formula, symmetry, system, functional, remark, ¹¹⁹Sn isotropic hyperfine parameter [MHz], axial component b of the tin-119 hyperfine tensor (A∥ = A_iso + 2b) [MHz]
rutile SnO2, P42/mnm, "Hg on Sn's site, charge -1, spin 1/2, about C2h symmetry, nucleus: Sn with 6 O at 2.05 to 2.07 Å, 6.73 Å from the atom with the most spin, mean of 2 alike", HSE06, the isotropic part lacks core polarization, -13.3, -2.51